Simulation summary

indium metal [I4/mmm] (single-crystalline, (111) top surface, in-plane current with I ⟂ [11̄0], specularity parameter p = 0 at all surfaces) was studied in r²SCAN + a Boltzmann size-effect model (remark: not checked against measurements), where its ρ(295 K) of a square wire, w = h = 5 nm equals 25.3 μΩ-cm, its ρ(295 K) of a square wire, w = h = 10 nm equals 17.3 μΩ-cm and its ρ(295 K) of a square wire, w = h = 20 nm equals 13.5 μΩ-cm.
C49 titanium disilicide ((010)-oriented single crystal, current direction [100], completely diffuse boundary scattering at the surfaces) was studied in r²SCAN + a Boltzmann size-effect model (remark: not checked against measurements; its bulk resistivity comes from a calculation that missed its lab check), where its ρ(295 K) of a square wire, w = h = 5 nm equals 41.7 μΩ-cm, its ρ(295 K) of a square wire, w = h = 10 nm equals 27.9 μΩ-cm and its ρ(295 K) of a square wire, w = h = 20 nm equals 20.7 μΩ-cm.
ZrIr [Cmcm] (single-crystalline, (101) top surface, in-plane current with I ⟂ [101̄], specularity parameter p = 0 at all surfaces) was studied in r²SCAN + a Boltzmann size-effect model (remark: not checked against measurements; its bulk resistivity comes from a calculation that missed its lab check), where its ρ(295 K) of a square wire, w = h = 5 nm equals 158 μΩ-cm, its ρ(295 K) of a square wire, w = h = 10 nm equals 101 μΩ-cm and its ρ(295 K) of a square wire, w = h = 20 nm equals 71.0 μΩ-cm.
CaZn5 [P6/mmm] ((10-10) top surface, current in that plane and perpendicular to [0001], single crystal with fully diffuse surfaces) was studied in r²SCAN + a Boltzmann size-effect model (remark: not checked against measurements; its bulk resistivity comes from a calculation that missed its lab check), where its ρ(295 K) of a square wire, w = h = 5 nm equals 28.7 μΩ-cm, its ρ(295 K) of a square wire, w = h = 10 nm equals 22.0 μΩ-cm and its ρ(295 K) of a square wire, w = h = 20 nm equals 18.3 μΩ-cm.
Au3In [Pmmn] ((011) top surface, current in that plane and perpendicular to [100], single crystal with fully diffuse surfaces, with the a axis shorter than b) was studied in r²SCAN + a Boltzmann size-effect model (remark: not checked against measurements; its bulk resistivity comes from a calculation that missed its lab check), where its ρ(295 K) of a square wire, w = h = 5 nm equals 30.8 μΩ-cm, its ρ(295 K) of a square wire, w = h = 10 nm equals 21.7 μΩ-cm and its ρ(295 K) of a square wire, w = h = 20 nm equals 16.9 μΩ-cm.
LuNi₄B [P6/mmm] (single-crystalline, (112̄0) top surface, in-plane current with I ⟂ [0001], specularity parameter p = 0 at all surfaces) was studied in r²SCAN + a Boltzmann size-effect model (remark: not checked against measurements; its bulk resistivity comes from a calculation that missed its lab check), where its ρ(295 K) of a square wire, w = h = 5 nm equals 71.6 μΩ-cm, its ρ(295 K) of a square wire, w = h = 10 nm equals 48.6 μΩ-cm and its ρ(295 K) of a square wire, w = h = 20 nm equals 36.9 μΩ-cm.
TaB [Cmcm] ((101) top surface, current in that plane and perpendicular to [10-1], single crystal with fully diffuse surfaces) was studied in r²SCAN + a Boltzmann size-effect model (remark: not checked against measurements; its bulk resistivity comes from a calculation that missed its lab check), where its ρ(295 K) of a square wire, w = h = 5 nm equals 30.1 μΩ-cm, its ρ(295 K) of a square wire, w = h = 10 nm equals 19.4 μΩ-cm and its ρ(295 K) of a square wire, w = h = 20 nm equals 13.7 μΩ-cm.
Within r²SCAN + spin-orbit coupling + a Boltzmann size-effect model, CaCu₄In [F4̄3m] (no grain boundaries, completely diffuse surface scattering, orientation average) (remark: not checked against measurements; its bulk resistivity comes from a calculation that missed its lab check) is found to have a ρ(295 K) of a square wire, w = h = 5 nm of 39.3 μΩ-cm, a ρ(295 K) of a square wire, w = h = 10 nm of 26.7 μΩ-cm, a ρ(295 K) of a square wire, w = h = 20 nm of 20.4 μΩ-cm and a ρ(295 K) of a square wire, w = h = 50 nm of 16.7 μΩ-cm.
Within r²SCAN + a Boltzmann size-effect model, AlB2-type ScB2 [P6/mmm] ((10-10) top surface, current along [-12-10], single crystal with fully diffuse surfaces) (remark: not checked against measurements; its bulk resistivity comes from a calculation that missed its lab check) is found to have a ρ(295 K) of a square wire, w = h = 5 nm of 27.0 μΩ-cm, a ρ(295 K) of a square wire, w = h = 10 nm of 17.5 μΩ-cm and a ρ(295 K) of a square wire, w = h = 20 nm of 12.7 μΩ-cm.
B19 WIr ((011)-oriented single crystal, current direction [100], completely diffuse boundary scattering at the surfaces) was studied in r²SCAN + a Boltzmann size-effect model (remark: not checked against measurements; its bulk resistivity comes from a calculation that missed its lab check), where its ρ(295 K) of a square wire, w = h = 5 nm equals 23.9 μΩ-cm, its ρ(295 K) of a square wire, w = h = 10 nm equals 18.2 μΩ-cm and its ρ(295 K) of a square wire, w = h = 20 nm equals 15.0 μΩ-cm.
Re₃N [P6̄m2] (single-crystalline, (101̄0) top surface, in-plane current with I ⟂ [1̄21̄0], specularity parameter p = 0 at all surfaces) was studied in r²SCAN + a Boltzmann size-effect model (remark: not checked against measurements; its bulk resistivity comes from a calculation that missed its lab check), where its ρ(295 K) of a square wire, w = h = 5 nm equals 16.5 μΩ-cm, its ρ(295 K) of a square wire, w = h = 10 nm equals 13.5 μΩ-cm and its ρ(295 K) of a square wire, w = h = 20 nm equals 12.1 μΩ-cm.
Within r²SCAN + a Boltzmann size-effect model, V₃B₄ [Immm] (single-crystalline, (011) top surface, in-plane current with I ⟂ [100], specularity parameter p = 0 at all surfaces) (remark: not checked against measurements; its bulk resistivity comes from a calculation that missed its lab check) is found to have a ρ(295 K) of a square wire, w = h = 5 nm of 29.9 μΩ-cm, a ρ(295 K) of a square wire, w = h = 10 nm of 20.0 μΩ-cm and a ρ(295 K) of a square wire, w = h = 20 nm of 15.1 μΩ-cm.